Calculated properties

MgNiO$_2$ (I4$_1$/amd)
functional: r2SCAN+U shifted to the HSE06 gap
static refractive index n(0): 1.93
clamped-ion dielectric permittivity ε(∞): 3.72
n at 589 nm: 1.97
optical birefringence (λ → ∞): 0.065
Δn at 589 nm: 0.078
Abbe's number: 34

CuIn (P6/mmm)
functional: DFT (r2SCAN)
interband part of Im ε(ω) at a photon energy of 3 eV: 7.9
interband part of Im ε(ω) at a photon energy of 5 eV: 5.1

Na2Au2P2S6 (C2)
functional: r2SCAN shifted to the HSE06 gap
refractive index at 589 nm for light polarized at 20° to a: 2.41
refractive index at 10° from [001] at a wavelength of 589 nm: 2.56
refractive index at 589 nm for light polarized along b: 2.65

SrAuIn (Pnma)
functional: DFT (r2SCAN)
plasma frequency: 3.30 eV
rms Fermi velocity ⟨v_F²⟩^(1/2): 5.39 ×10⁵ m/s
electrical resistivity times electron MFP: 26.5 ×10⁻¹⁶ Ω m²
minimum unscreened plasma frequency: 2.74 eV
maximum plasma frequency: 3.57 eV
ρλ along the most favorable axis: 22.8 ×10⁻¹⁶ Ω m²

SrB$_2$S$_4$ (Cccm)
functional: DFT (r2SCAN)
shear modulus μ: 28.8 GPa
modulus of elasticity: 72.1 GPa
Poisson coefficient: 0.25
crystallographic density D$_x$: 2.87 g/cm3
B: 46.0 GPa
universal anisotropy: 1.0

Sr$_2$Pt$_4$Ge$_3$Sb (P-4m2)
functional: DFT (r2SCAN)
average Bader volume per Sr atom: 17.9 Å^3
average Bader volume per Pt atom: 24.7 Å^3
average Bader volume per Ge atom: 16.9 Å^3
average Bader volume per Sb atom: 21.3 Å^3

Tl$_2$BaTcBr$_8$ (P2/m)
functional: hybrid DFT (HSE06)
calculated E$_{gap}$: 1.79 eV

SrPd$_6$Pt$_6$ (Immm)
functional: DFT (r2SCAN)
V$_{zz}$(Sr): 0.53 ×10²¹ V/m²
strontium electric field gradient (EFG) asymmetry parameter: 0.27
magnitude of e²qQ/h at the Sr site: 3.91 MHz
highest Sr NQR frequency: 0.647 MHz

Fe$_2$RuGe (F-43m)
functional: DFT (r2SCAN)
magnetisation μ$_{0M}$: 1.25 T
degree of spin polarisation at the Fermi energy: -42 %

BaYAl (Cmcm)
functional: r2SCAN+rVV10
NN Al–Al separation: 2.68 Å
minimum Y–Al interatomic distance: 3.10 Å
minimum Ba–Al interatomic distance: 3.55 Å

TaNi6Al (P63/mmc)
functional: DFT (r2SCAN)
absorptive part ε$_2$ of the interband dielectric function averaged from 800 to 2500 nm: 41

Ni$_2$ZnP (Pnma)
functional: DFT (r2SCAN)
CIELAB lightness L*: 74
a* (CIELAB colour): 1
b*: 4
chroma C*: 4

Ag$_5$Ga$_3$ (Pmm2)
functional: DFT (r2SCAN)
plasma frequency: 7.26 eV
rms Fermi velocity ⟨v_F²⟩^(1/2): 11.4 ×10⁵ m/s
electrical resistivity times electron MFP: 11.2 ×10⁻¹⁶ Ω m²
minimum unscreened plasma frequency: 6.84 eV
maximum plasma frequency: 7.73 eV
ρλ along the most favorable axis: 9.59 ×10⁻¹⁶ Ω m²

Au$_4$GaAl (P4/mmm)
functional: DFT (r2SCAN)
volume-normalised absorption cross-section of a small spherical particle in water over 400–700 nm: 15 μm²/μm³
volume-normalised absorption cross-section of a small spherical particle in water over 700–1350 nm: 3.3 μm²/μm³

VS$_2$ (R3m)
functional: r2SCAN+rVV10
shear modulus μ: 31.0 GPa
modulus of elasticity: 76.7 GPa
Poisson coefficient: 0.24
crystallographic density D$_x$: 3.61 g/cm3
B: 35.3 GPa
universal anisotropy: 5.0

thorite (ThSiO$_4$)
functional: r2SCAN shifted to the HSE06 gap
absorption threshold for vertical transitions at α = 1 μm⁻¹: 7.01 eV
calculated absorption onset energy minus bandgap: 0.08 eV
absorption threshold for vertical transitions at α = 10 μm⁻¹: 7.17 eV
direct optical absorption coefficient α at λ = 589 nm: 0.00 per μm
η$_{max}$ of an ideal 0.5 μm thick solar cell (direct transitions only): 0.0 %